First-principles data

DFT (r2SCAN) run on γ′-AlCu3 finished: average on-site force constant of Cu = 110 N/m, average on-site force constant of Al = 124 N/m
r²SCAN+rVV10 run on CaAl4Te7 (Pmn21) finished: average on-site force constant of Ca = 43 N/m, average on-site force constant of Al = 138 N/m, average on-site force constant of Te = 105 N/m
r²SCAN+U+rVV10 run on V2Cs3Br9 (P6_3/mmc, #194) finished: average on-site force constant of Cs = 24 N/m, average on-site force constant of V = 161 N/m, average on-site force constant of Br = 63 N/m
DFT (r2SCAN) run on AlPtZr (P-62m, #189) finished: average on-site force constant of Zr = 126 N/m, average on-site force constant of Pt = 145 N/m, average on-site force constant of Al = 128 N/m
DFT (r2SCAN) run on Pt3Ta (Pmmn, #59) finished: average on-site force constant of Ta = 177 N/m, average on-site force constant of Pt = 183 N/m
r²SCAN+U run on Fe2Ca2O7 (Imma, #74) finished: average on-site force constant of Ca = 122 N/m, average on-site force constant of Fe = 352 N/m, average on-site force constant of O = 167 N/m
r²SCAN+U run on Ni3VO8As (C2/m, #12) finished: average on-site force constant of Ni = 200 N/m, average on-site force constant of V = 731 N/m, average on-site force constant of As = 722 N/m, average on-site force constant of O = 252 N/m
r²SCAN+U run on MnCrO4 (Cmcm) finished: average on-site force constant of Mn = 140 N/m, average on-site force constant of Cr = 932 N/m, average on-site force constant of O = 245 N/m
r²SCAN+rVV10 run on Sr8N4S (F-43m, #216) finished: average on-site force constant of Sr = 93 N/m, average on-site force constant of N = 79 N/m, average on-site force constant of S = 89 N/m
DFT (r2SCAN) run on PtZnTeO6 (P-31c, #163) finished: average on-site force constant of Zn = 85 N/m, average on-site force constant of Pt = 755 N/m, average on-site force constant of Te = 676 N/m, average on-site force constant of O = 251 N/m
DFT (r2SCAN) run on kiddcreekite WSnCu6S8 finished: average on-site force constant of Cu = 76 N/m, average on-site force constant of Sn = 208 N/m, average on-site force constant of W = 470 N/m, average on-site force constant of S = 161 N/m
r²SCAN+U run on CrFeO3 (R-3, #148) finished: average on-site force constant of Fe = 235 N/m, average on-site force constant of Cr = 361 N/m, average on-site force constant of O = 222 N/m